HSE06@PBE predicts that Ba3SrO2Br4 (space group Cm) has a calculated band gap of 4.68 eV.
PBEsol predicts that antiperovskite Sc3InC (remark: doubtful) has a density of states within about 0.2 eV of the Fermi level of 0.154 states/eV per atom.